Crystal	Symmetry	Theory	Remark	Result
CuInSe2	P2/m	r2SCAN+rVV10	-	Wulff-shape surface energy Σγ_hkl A_hkl/ΣA_hkl 0.30 J/m2; percentage of total facet area from the dominant form in the equilibrium morphology 47 %; flatness of the crystal's equilibrium form 1.52; elongation of the crystal's equilibrium form 1.81; sphericity of the Wulff shape 0.78; formation energy ΔEf for a 5 nm crystallite -0.390 eV per atom
TiTe (titanium telluride)	P-6m2, hexagonal	GGA-PBEsol	-	modulus of elasticity in shear 66 GPa; tensile modulus 163 GPa
intermetallic YIrAl(101) surface	Pnma, orthorhombic	RPBE	on (101), next to Al, Ir and Y	Ea(N2(g) dissociative adsorption, RPBE) 1.05 eV; ΔE‡(N2* dissociation, RPBE) 1.23 eV; ETS for N2 dissociation in RPBE 1.05 eV; final-state energy EFS for N2 dissociation (adjacent fragments, RPBE) -0.07 eV
Na4Bi2S (sodium bismuth sulfide)	I4/mmm, tetragonal	r2SCAN+rVV10	-	atomic volume 26 Å³/atom